Computed values

Within harmonic transition-state theory on r²SCAN+rVV10//rev-vdW-DF2, the reaction Ir(MeCp)(chd)* → Ir(cyclo[CH2CHCHCHCHCH])(MeCp)* + H* on Ir(211) precovered with 5.5 H per nm² (1.82 nm² cell, chd: 1,3-cyclohexadiene) (remark: the same calculation in rev-vdW-DF2 missed its lab check on clean surfaces' barriers; an adsorbate's ring lies on the surface, and has nearly left its metal; may be too fast, as any rise to the separated fragments isn't counted) is found to have a log10 of the forward rate constant in s⁻¹ (200 °C) of 8.5, a log10 of the forward rate constant in s⁻¹ (300 °C) of 9.3 and a log10 of the forward rate constant in s⁻¹ (400 °C) of 9.8.
Within harmonic transition-state theory on optB88-vdW//rev-vdW-DF2, the breakup of surface-bound (CH3)2NNH2 into adsorbed N(CH3)2 and NH2 fragments on the (0001) face of ruthenium already carrying 2.9 CH2CHCH2 per square nanometer (surface cell area 1.02 nm²) (remark: the same calculation in rev-vdW-DF2 missed its lab check on clean surfaces' barriers; may be too fast, as any rise to the separated fragments isn't counted) is found to have a log10 of the forward rate constant in s⁻¹ (200 °C) of 9.3, a log10 of the forward rate constant in s⁻¹ (300 °C) of 10.0 and a log10 of the forward rate constant in s⁻¹ (400 °C) of 10.4.
the reaction H2O* → OH* + H* on Rh(211) precovered with 1.7 acac per nm² (1.78 nm² cell, acac: acetylacetonate) was studied in harmonic transition-state theory on rev-vdW-DF2 (remark: this method missed its lab check on clean surfaces' barriers), where its log10 of the forward rate constant in s⁻¹ (200 °C) equals 5.1, its log10 of the forward rate constant in s⁻¹ (300 °C) equals 6.5, its log10 of the forward rate constant in s⁻¹ (400 °C) equals 7.4 and its log10 of the backward rate constant in s⁻¹ (300 °C, per site at unit coverages) equals 3.5.
the elementary step CHCCHC* → CCHCC* + H* on the Al/Cu-terminated θ-CuAl2(101) surface was studied in harmonic transition-state theory on r²SCAN+rVV10//rev-vdW-DF2 (remark: the same calculation in rev-vdW-DF2 missed its lab check on barriers), where its log10 of the forward rate constant in s⁻¹ (200 °C) equals -2.6, its log10 of the forward rate constant in s⁻¹ (300 °C) equals 0.2, its log10 of the forward rate constant in s⁻¹ (400 °C) equals 2.1 and its log10 of the backward rate constant in s⁻¹ (300 °C, per site at unit coverages) equals 3.1.
SiH2Br2(a) → SiH2Br(a) + Br(a) on the Mo(321) facet was studied in harmonic transition-state theory on rev-vdW-DF2 (remark: this method missed its lab check on barriers; it probably has a faster way to split; the saddle is mainly another motion than the bond's breaking; further bonds break past the saddle), where its log10 of the forward rate constant in s⁻¹ (200 °C) equals 12.6, its log10 of the forward rate constant in s⁻¹ (300 °C) equals 12.6, its log10 of the forward rate constant in s⁻¹ (400 °C) equals 12.6, its log10 of the backward rate constant in s⁻¹ (300 °C, per site at unit coverages) equals -16.5 and its log10 of the reaction probability per collision from the gas (300 °C) equals 0.0.